First-principles data

crystal & space group & functional & result & lab value \\
\hline
C14H14CuN4O6 & P-1 & r2SCAN+rVV10 & B$_{0}$ 17 GPa & - \\
trigonal manganese palladium telluride (Mn$_{2}$PdTe$_{6}$) & P$\bar{3}$1m, no. 162 & r2SCAN+rVV10 & B$_{0}$ 41 GPa & - \\
tetragonal lanthanum copper phosphide (La$_{2}$Cu$_{6}$P$_{5}$) & I4/mmm, no. 139 & DFT-r2SCAN & occupied P 3p band center relative to the Fermi level -3.78 eV & - \\
RbZnRhF6 & Imma & DFT-r2SCAN & main component V$_{zz}$ of the EFG tensor at Rb -0.62 ×10²¹ V/m²; electric field gradient asymmetry η at the rubidium nucleus 0.32; modulus of the rubidium nuclear quadrupole coupling e²Qq/h 2.00 MHz; frequency of the uppermost Rb NQR line 1.01 MHz; main component V$_{zz}$ of the EFG tensor at Zn -4.21 ×10²¹ V/m²; electric field gradient asymmetry η at the zinc nucleus 0.12 & - \\
Ra4NiRe2O12 & R-3m & r2SCAN+U & calculated electronic band gap 2.5 eV & - \\
orthorhombic HfCuAl intermetallic & Imma, no. 74 & DFT-r2SCAN & formation energy per atom -0.4 eV/atom & - \\
Heusler Ni$_{2}$VGa & - & DFT-r2SCAN & ε″ (interband, 3 eV) 22; ε″ (interband, 5 eV) 7.4 & - \\
rhombohedral SrSiO$_{3}$ & R$\bar{3}$c, no. 167 & DFT-r2SCAN & E$_{hull}$ 83 meV per atom; atomization energy per atom 6.18 eV/atom; mass density 3.68 g/cm³ & SrSiO3 (hexagonal SrSiO3): density = 3.65 g/cm³ (single crystal) \\
orthorhombic CaZn$_{2}$(O$_{2}$)(PO$_{4}$)$_{2}$ & Pbcn, no. 60 & DFT-r2SCAN & O–O nearest-neighbor distance 1.20 Å; first-neighbor distance r(P–O) 1.52 Å; first-neighbor distance r(Zn–O) 1.92 Å; first-neighbor distance r(Ca–O) 2.26 Å & - \\
monoclinic C$_{9}$H$_{18}$N$_{4}$O$_{5}$ & P2$_{1}$, no. 4 & r2SCAN+rVV10 & formation energy per atom -0.5 eV/atom & - \\
monoclinic AgZn$_{4}$Ga$_{3}$ intermetallic & C2/m, no. 12 & DFT-r2SCAN & main component V$_{zz}$ of the EFG tensor at Ag -6.00 ×10²¹ V/m²; electric field gradient asymmetry η at the silver nucleus 0.52 & - \\
La8PdAs3Te4 & R-3m & r2SCAN+rVV10 & occupied Te 5p band center relative to the Fermi level -3.58 eV & - \\
cubic Ce$_{3}$Sn intermetallic & Pm$\bar{3}$m, no. 221 & DFT-r2SCAN & CIE 1976 lightness 80; redness (a*) -2; CIELAB b* 2; CIELAB chroma C* 2 & - \\
hexagonal NaCaBi intermetallic & P$\bar{6}$2m, no. 189 & r2SCAN+rVV10 & first-neighbor distance r(Na–Bi) 3.09 Å; first-neighbor distance r(Ca–Bi) 3.36 Å & - \\
HfCoRhSn & F-43m & DFT-r2SCAN & hafnium 5d density of states at the Fermi energy per eV per hafnium atom 0.27; cobalt 3d density of states at the Fermi energy per eV per cobalt atom 0.078; rhodium 4d density of states at the Fermi energy per eV per rhodium atom 0.13; tin 5s density of states at the Fermi energy per eV per tin atom 0.005; tin 5p density of states at the Fermi energy per eV per tin atom 0.075 & - \\
hexagonal Ba$_{2}$Ca$_{3}$Al$_{5}$Sn intermetallic & P$\bar{6}$m2, no. 187 & DFT-r2SCAN & average volume per atom 28 Å³/atom & - \\
Ca3PdCu & P21/m & DFT-r2SCAN & C44 23.7 GPa; C55 14.8 GPa; C66 20.7 GPa; C15 -2.6 GPa; C25 4.4 GPa; C35 -5.6 GPa & - \\
Mg4MoRh5 & P4/mmm & DFT-r2SCAN & N(E$_{F}$) 0.53 per eV per atom & - \\
RbAg2PSe4 & I-42m & r2SCAN+rVV10 & energy separation between the two highest valence bands 0.93 eV & - \\
triclinic palladium indium fluoride (PdInF$_{6}$) & P$\bar{1}$, no. 2 & r2SCAN shifted to the HSE06 gap & refractive index n (λ → ∞) 1.70; high-frequency dielectric constant ε$_{∞}$ 2.88; index of refraction at 589 nm 1.75; double refraction at long wavelengths 0.083; birefringence at 589 nm 0.095; photon energy at which the direct absorption coefficient reaches 1 μm⁻¹ 3.18 eV & - \\
monoclinic Ba$_{2}$CuAgAu$_{6}$ intermetallic & C2/m, no. 12 & DFT-r2SCAN & main component V$_{zz}$ of the EFG tensor at Ba 2.24 ×10²¹ V/m²; electric field gradient asymmetry η at the barium nucleus 0.15; modulus of the barium nuclear quadrupole coupling e²Qq/h 12.8 MHz; frequency of the uppermost Ba NQR line 6.42 MHz; main component V$_{zz}$ of the EFG tensor at Cu -4.16 ×10²¹ V/m²; electric field gradient asymmetry η at the copper nucleus 0.73 & - \\
IO8P2U & C2/m & DFT-r2SCAN & magnitude of m$_{s}$(U) with SOC 0.82 μB & - \\
hexagonal chromium manganese phosphide (CrMnP) & P$\bar{6}$2m, no. 189 & DFT-r2SCAN & B$_{0}$ 79 GPa & - \\
monoclinic TcPoF$_{6}$ & C2/m, no. 12 & r2SCAN+rVV10 & calculated electronic band gap 1.0 eV & - \\